First-principles data

Calculations on the Cr-Ni-Ir compound CrNi2Ir in I-4m2 with DFT-r2SCAN yield a plasma frequency of 4.15 eV, a rms Fermi velocity of 3.24 ×10⁵ m/s, a resistivity times mean free path of 9.72 ×10⁻¹⁶ Ω m², a lowest plasma frequency of 2.39 eV, a highest plasma frequency of 4.80 eV and a resistivity times mean free path along best axis of 7.44 ×10⁻¹⁶ Ω m². Calculations on the Mg-Au-Bi compound Mg2Au2Bi in P4/mbm with DFT-r2SCAN yield a plasma frequency of 6.85 eV, a rms Fermi velocity of 10.6 ×10⁵ m/s, a resistivity times mean free path of 12.2 ×10⁻¹⁶ Ω m², a lowest plasma frequency of 6.01 eV, a highest plasma frequency of 8.28 eV and a resistivity times mean free path along best axis of 9.00 ×10⁻¹⁶ Ω m². With DFT-r2SCAN, we obtain for HfZrTiZn in P4mm a plasma frequency of 3.74 eV, a rms Fermi velocity of 3.28 ×10⁵ m/s, a resistivity times mean free path of 12.4 ×10⁻¹⁶ Ω m², a lowest plasma frequency of 2.76 eV, a highest plasma frequency of 4.14 eV and a resistivity times mean free path along best axis of 10.2 ×10⁻¹⁶ Ω m². With DFT-r2SCAN, we obtain for the Mg-Ag-Al compound Mg2AgAl3 in R-3m a plasma frequency of 6.96 eV, a rms Fermi velocity of 9.45 ×10⁵ m/s, a resistivity times mean free path of 10.2 ×10⁻¹⁶ Ω m², a lowest plasma frequency of 5.43 eV, a highest plasma frequency of 7.61 eV and a resistivity times mean free path along best axis of 8.71 ×10⁻¹⁶ Ω m². Calculations on CaY5Sb6 in C2/m with r²SCAN+rVV10 yield a plasma frequency of 2.74 eV, a rms Fermi velocity of 6.34 ×10⁵ m/s, a resistivity times mean free path of 43.1 ×10⁻¹⁶ Ω m², a lowest plasma frequency of 2.74 eV, a highest plasma frequency of 2.75 eV and a resistivity times mean free path along best axis of 43.0 ×10⁻¹⁶ Ω m². With DFT-r2SCAN, we obtain for the La-Rh-Zn compound La4Rh2Zn5 in P2/m a plasma frequency of 3.29 eV, a rms Fermi velocity of 3.65 ×10⁵ m/s, a resistivity times mean free path of 17.9 ×10⁻¹⁶ Ω m², a lowest plasma frequency of 2.56 eV, a highest plasma frequency of 3.90 eV and a resistivity times mean free path along best axis of 13.4 ×10⁻¹⁶ Ω m². With DFT-r2SCAN, we obtain for LaRu2Zn2C in P4/mmm a plasma frequency of 3.85 eV, a rms Fermi velocity of 4.39 ×10⁵ m/s, a resistivity times mean free path of 15.4 ×10⁻¹⁶ Ω m², a lowest plasma frequency of 3.09 eV, a highest plasma frequency of 4.17 eV and a resistivity times mean free path along best axis of 12.8 ×10⁻¹⁶ Ω m². Calculations on the La-Pt-Al compound La3Pt5Al6 in Pmmn with DFT-r2SCAN yield a plasma frequency of 3.06 eV, a rms Fermi velocity of 3.52 ×10⁵ m/s, a resistivity times mean free path of 20.6 ×10⁻¹⁶ Ω m², a lowest plasma frequency of 1.77 eV, a highest plasma frequency of 4.38 eV and a resistivity times mean free path along best axis of 11.0 ×10⁻¹⁶ Ω m². With DFT-r2SCAN, we obtain for EuRu(PO4)2 in C2/m a plasma frequency of 0.51 eV, a rms Fermi velocity of 0.38 ×10⁵ m/s, a resistivity times mean free path of 101 ×10⁻¹⁶ Ω m², a lowest plasma frequency of 0.01 eV, a highest plasma frequency of 0.64 eV and a resistivity times mean free path along best axis of 60.1 ×10⁻¹⁶ Ω m². With DFT-r2SCAN, we obtain for the lanthanum palladium oxide La4Pd2O in I4/mmm a plasma frequency of 2.71 eV, a rms Fermi velocity of 3.00 ×10⁵ m/s, a resistivity times mean free path of 22.7 ×10⁻¹⁶ Ω m², a lowest plasma frequency of 1.71 eV, a highest plasma frequency of 3.10 eV and a resistivity times mean free path along best axis of 17.9 ×10⁻¹⁶ Ω m². Calculations on the Cr-Rh-Pt compound CrRhPt2 in P4/mmm with DFT-r2SCAN yield a plasma frequency of 6.51 eV, a rms Fermi velocity of 4.49 ×10⁵ m/s, a resistivity times mean free path of 5.61 ×10⁻¹⁶ Ω m², a lowest plasma frequency of 6.43 eV, a highest plasma frequency of 6.68 eV and a resistivity times mean free path along best axis of 5.29 ×10⁻¹⁶ Ω m². With DFT-r2SCAN, we obtain for the Ti-Pd-Zn compound TiPd4Zn3 in Pmma a plasma frequency of 3.42 eV, a rms Fermi velocity of 4.23 ×10⁵ m/s, a resistivity times mean free path of 19.0 ×10⁻¹⁶ Ω m², a lowest plasma frequency of 2.56 eV, a highest plasma frequency of 3.82 eV and a resistivity times mean free path along best axis of 15.7 ×10⁻¹⁶ Ω m². With r²SCAN+rVV10, we obtain for Ag2BiGeSe4 in Pmn21 a plasma frequency of 2.30 eV, a rms Fermi velocity of 4.67 ×10⁵ m/s, a resistivity times mean free path of 49.1 ×10⁻¹⁶ Ω m², a lowest plasma frequency of 0.59 eV, a highest plasma frequency of 3.54 eV and a resistivity times mean free path along best axis of 22.4 ×10⁻¹⁶ Ω m². Calculations on K2Br3F6 in C2/c with DFT-r2SCAN yield a plasma frequency of 2.13 eV, a rms Fermi velocity of 4.75 ×10⁵ m/s, a resistivity times mean free path of 51.6 ×10⁻¹⁶ Ω m², a lowest plasma frequency of 0.02 eV, a highest plasma frequency of 3.68 eV and a resistivity times mean free path along best axis of 17.2 ×10⁻¹⁶ Ω m². Calculations on La3SbS2 in Immm with r²SCAN+rVV10 yield a plasma frequency of 4.30 eV, a rms Fermi velocity of 6.55 ×10⁵ m/s, a resistivity times mean free path of 17.8 ×10⁻¹⁶ Ω m², a lowest plasma frequency of 3.98 eV, a highest plasma frequency of 4.47 eV and a resistivity times mean free path along best axis of 16.6 ×10⁻¹⁶ Ω m². With DFT-r2SCAN, we obtain for Sc4Ni2Ru in R-3m a plasma frequency of 3.95 eV, a rms Fermi velocity of 4.50 ×10⁵ m/s, a resistivity times mean free path of 14.5 ×10⁻¹⁶ Ω m², a lowest plasma frequency of 3.87 eV, a highest plasma frequency of 4.09 eV and a resistivity times mean free path along best axis of 13.8 ×10⁻¹⁶ Ω m².